Task: estimate the hybrid DFT (HSE06) result for Pb substituting for Li in RbLiMoO4 (Cc) (1 in 4).
Answer: calculated largest energy gap near the Fermi level 3.154 eV, calculated HOMO-LUMO gap 1.477 eV, total spin moment ms of the cell 1 Bohr magnetons and largest on-site spin moment 0.479 Bohr magnetons

Q: What does DSH give for Sb substituting for Se in MgCd5S5Se (P3m1) (1 in 4) (remark: doubtful: the k-mesh, or the interpolation on it, may be too coarse)?
A: The calculated largest energy gap near the Fermi level is 0.745 eV, the total spin moment ms of the cell is 0.000 Bohr magnetons and the largest on-site spin moment is 0.000 Bohr magnetons.